Q: What does r2SCAN+rVV10 give for a surface Al atom (bonded to 3 N, and to N of the adsorbate; level with the adsorbate-free surface's top heavy atom; one of 2 alike) beside reacted SiH(NMe2)3 (split into C4H13N2Si (on Al and N) and C2H6N (on Al)) on bare (10-10) face of AlN (adsorbate coverage of 1.08 per nm²) (remark: other products may be lower)?
A: The shortest bond length Al-N is 1.79 Å, the longest bond length Al-N is 1.89 Å and the bond length Al-N (to the adsorbate) is 1.99 Å.